{"compound": "L10 PdPt", "space_group": "P4/mmm", "system": "(110) surface, 9.7 Å film", "method": "MACE-MPA-0 (machine-learned potential)", "surface energy γ [J/m2]": 1.92}
{"compound": "W2Se3Te", "space_group": "Pmc21", "system": "nanosheet, layer number N = 1", "method": "DFT (r2SCAN)", "remark": "doubtful: it includes the strain energy of another functional's geometry", "enthalpy of formation [eV per atom]": -0.46}